Calculated properties

bare TiN(100) surface, surface Ti atom (bonded to 5 N, and to Cl of the adsorbate; 0.1 Å below the adsorbate-free surface's top heavy atom; one of 2 alike) beside intact adsorbed SiCl2, coverage 0.86 per nm² by r²SCAN ΔSCF on r²SCAN+rVV10 geometries (remark: its lab check passed, but had no case like this) → ΔBE(Ti 2p3/2) vs. the substrate peak 0.02 eV, initial-state contribution to the substrate-referenced titanium 2p3/2 binding-energy shift 0.12 eV, final-state (screening) contribution to the Ti 2p3/2 binding energy shift from the substrate line -0.10 eV